Compound, Symmetry, Method, Remark, Result
YIn3GaN5, R3m, GGA-PBEsol, without LO-TO splitting, top zone-centre optical mode 652 cm^-1
TaScO4, Cmmm, DFT-LDA, -, polycrystalline transverse sound velocity 3.771 km s⁻¹; Debye temperature ΘD from the average sound velocity 554.8 K
Bi2Sb2SeSTe4, P2/m, rVV10, without LO-TO splitting, top zone-centre optical mode 167 cm^-1
matlockite-type BaFCl, P4/nmm, r²SCAN+D4, -, ε(0) 8